DFT results

Calculations on a complex of a vanadium atom occupying a Si lattice site and the F interstitial in 4H-CSi (4H polytype, charge -2, spin 1, on the hexagonal site of Si, about Cs symmetry, nucleus: V with 1 F at 1.92 Å and 4 C at 2.03 to 2.09 Å, part of the defect and with the most spin) with PBEsol on HSE06 geometries (remark: not checked against measurements) yield a vanadium-51 quadrupolar coupling CQ of 9.45 MHz.
With HSE06, we obtain for a vanadium atom occupying a Ga lattice site in beta-Ga2O3 (charge 0, spin 1, on the Ga site with 6 O at a mean 2.00 Å, about Cs symmetry, nucleus: V with 6 O at 1.95 to 2.09 Å, part of the defect and with the most spin) (remark: not checked against measurements) a vanadium-51 quadrupolar coupling CQ of 8.00 MHz and an asymmetry of the EFG tensor of 0.66.